HI* + Cl* → HCl* + I* on Mo(110); RPBE//rev-vdW-DF2 (remark: not checked against measurements); ΔE_rxn (species adsorbed separately): -0.10 eV
bare Ru(0001), reaction Mo(NMe2)4 → Mo(NMe2)3* + NMe2* (Mo(NMe2)4 = tetrakis(dimethylamido)molybdenum), 1.01 nm² cell; rev-vdW-DF2//r2SCAN+rVV10 (remark: not checked against measurements); adsorbed-product state energy with respect to the isolated reactants: -4.57 eV
amorphous SiO2 surface bearing 4.1 OH groups per nm², reaction [C2F3O2]* + Ru(EtCp)2 → EtCp* + [C2F3O2]Ru(EtCp) (Ru(EtCp)2 = bis(ethylcyclopentadienyl)ruthenium) at a full inhibitor layer of CF3COOH (bound by CF3COOH + OH* → C2O2F3* + H2O; 3.4 per nm²), 1.45 nm² cell; rev-vdW-DF2//r2SCAN+rVV10 (remark: not checked against measurements; one patch of a glass that a learned potential made; the slab has a lower form); adsorbed-product state energy with respect to the isolated reactants: 1.99 eV; ΔEr for non-interacting reactants going to non-interacting products: 2.31 eV